tetradymite-type Sb2SeTe2, Ti(Sb), dopant: Ti, 7.14%
functional: PBE+D3(BJ)
remark: doubtful: the moment doesn't fit the electron count, so bands are partly filled on this k-mesh
net spin moment of the cell: 0.750 μB
largest spin moment on one atom: 0.591 μB

In3Al2P2As3 [#8], Pb(In) (next to 1 As and 3 P), 1 out of 9
functional: HSE06 hybrid DFT
remark: doubtful
net spin moment of the cell: 0.500 μB
largest spin moment on one atom: 0.056 μB

ordered GaP0.25As0.75 [#121], neutral Vac(P), 32-atom host supercell
functional: RPBE
remark: doubtful
net spin moment of the cell: 0.000 μB
largest spin moment on one atom: 0.000 μB

MnO [R-3m], F substituting for O, 1 in 14
functional: PBE+U
remark: doubtful
net spin moment of the cell: 0.000 μB
largest spin moment on one atom: 4.522 μB

HfZrTi2O8 [#44], Bi(Ti) (site 2 of 2), 1 out of 6
functional: DFT (PBE)
remark: doubtful
net spin moment of the cell: 0.333 μB
largest spin moment on one atom: 0.086 μB

ordered InSe0.5S0.5 [#187], neutral S(In) (next to 1 In and 3 S), 32-atom simulation cell, +0.8% equibiaxial strain parallel to (0001)
functional: PBE+D3(BJ)
remark: doubtful
net spin moment of the cell: 0.219 μB
largest spin moment on one atom: 0.045 μB

ordered Al0.75Ga0.25P [#215], neutral Al(P), 32-atom host supercell
functional: DFT (PBEsol)
net spin moment of the cell: 2 μB
largest spin moment on one atom: 0.196 μB

Sr2LaRuO6 [#148], neutral Vac(O), 30-atom host supercell
functional: DFT (PBEsol)
remark: not the ground state
net spin moment of the cell: 5 μB
largest spin moment on one atom: 1.208 μB

ordered Sn1.5Si1.5N4 [#174], neutral Vac(N) (next to 2 Si), 28-atom host supercell
functional: DFT (PBEsol)
remark: doubtful
net spin moment of the cell: 0.333 μB
largest spin moment on one atom: 0.018 μB

ordered AlP0.75Sb0.25 [#160], neutral Al(P) (site 2 of 3), 32-atom host supercell
functional: DFT (PBE)
remark: doubtful: the moment doesn't fit the electron count, so bands are partly filled on this k-mesh
net spin moment of the cell: 1.111 μB
largest spin moment on one atom: 0.119 μB

LiCr3O8 [Pnnm], Mg substituting for Li, 1 in 4
functional: r²SCAN+rVV10
remark: not the ground state
net spin moment of the cell: 13 μB
largest spin moment on one atom: 2.329 μB

Mg2SSe [R3m], neutral H interstitial, 32-atom cell
functional: DFT-LDA
net spin moment of the cell: 1 μB
largest spin moment on one atom: 0.245 μB

ordered Mg0.2Zn0.8O [#12], Ni(Zn) (site 1 of 2), 1 out of 12
functional: DFT (PBEsol)
net spin moment of the cell: 2 μB
largest spin moment on one atom: 1.514 μB

ordered Hg0.5Cd0.5S [#8], Cu(Cd) (site 2 of 3), 1 out of 9
functional: HSE06 hybrid DFT
net spin moment of the cell: 1 μB
largest spin moment on one atom: 0.427 μB

ordered WS1.5Se0.5 [#156], vanadium atom occupying a W lattice site (next to 6 S), dopant: V, 25%
functional: HSE06 hybrid DFT
net spin moment of the cell: 0.996 μB
largest spin moment on one atom: 1.105 μB

GaAlO3 [#155], Pb(Ga), 1 out of 8
functional: vdW-DF-C09
net spin moment of the cell: 0.926 μB
largest spin moment on one atom: 0.247 μB

GeSi5 [#36], neutral Vac(Si) (site 2 of 5), 36-atom host supercell
functional: r2SCAN meta-GGA
remark: doubtful: the moment doesn't fit the electron count, so bands are partly filled on this k-mesh
net spin moment of the cell: 1.558 μB
largest spin moment on one atom: 0.229 μB

Ge2N2O [Cm], neutral N vacancy, 30-atom cell
functional: DFT (PBE)
net spin moment of the cell: 1 μB
largest spin moment on one atom: 0.110 μB

ordered W0.5Mo0.5Te2 [#164], vanadium atom occupying a W lattice site, 1 out of 6
functional: rev-vdW-DF2
remark: doubtful: the moment doesn't fit the electron count, so bands are partly filled on this k-mesh
net spin moment of the cell: 0.625 μB
largest spin moment on one atom: 0.328 μB

Ga2AlP2As [#156], Si(As), 1 out of 4
functional: PBEsol+D3
remark: doubtful
net spin moment of the cell: 0.000 μB
largest spin moment on one atom: 0.000 μB

HgAlInS2Se2 [#5], Ag(Hg), 1 out of 5
functional: r2SCAN meta-GGA
net spin moment of the cell: 1 μB
largest spin moment on one atom: 0.175 μB

Hg2Zn3S2Se3 [#8], neutral Vac(Hg) (next to 1 S and 3 Se), 30-atom host supercell
functional: revPBE
remark: doubtful
net spin moment of the cell: 0.000 μB

SrMg2N2 [#164], neutral Sr(i), 30-atom host supercell
functional: DFT (PBEsol)
remark: doubtful: the moment doesn't fit the electron count, so bands are partly filled on this k-mesh
net spin moment of the cell: 0.936 μB
largest spin moment on one atom: 0.026 μB

TiVP4O14 [#1], neutral O(i), 40-atom host supercell
functional: DFT (PBE)
net spin moment of the cell: 2 μB
largest spin moment on one atom: 0.772 μB

AuLaO2 [#194], Pb(La), 1 out of 8
functional: RPBE
remark: doubtful: the moment doesn't fit the electron count, so bands are partly filled on this k-mesh
net spin moment of the cell: 0.772 μB
largest spin moment on one atom: 0.111 μB

K5Te3 [#2], P(Te) (10-fold site), 1 out of 12
functional: DFT (PBE)
remark: doubtful: the moment doesn't fit the electron count, so bands are partly filled on this k-mesh
net spin moment of the cell: 2 μB
largest spin moment on one atom: 1.203 μB

InAlPSb [#25], neutral Vac(Sb), 32-atom host supercell
functional: DFT (PBEsol)
remark: doubtful
net spin moment of the cell: 0.283 μB
largest spin moment on one atom: 0.024 μB

GaBNP [#31], Mn(B), 1 out of 8
functional: DFT (PBEsol)
net spin moment of the cell: 2 μB

fluorite-type SrCl2 [Fm-3m], Se substituting for Cl, 6.25% Se
functional: r2SCAN meta-GGA
net spin moment of the cell: 0.998 μB
largest spin moment on one atom: 0.453 μB

MoPO5 [#85], neutral Vac(Mo), 28-atom host supercell
functional: r2SCAN meta-GGA
net spin moment of the cell: 2 μB
largest spin moment on one atom: 1.460 μB

MoSBr [#216], neutral Br(Mo), 24-atom host supercell
functional: DFT (PBE)
remark: doubtful
net spin moment of the cell: 0.977 μB

TlAlPAs [#160], Ti(Tl) (next to 1 As and 3 P), 1 out of 8
functional: r2SCAN meta-GGA
net spin moment of the cell: 0.934 μB
largest spin moment on one atom: 0.641 μB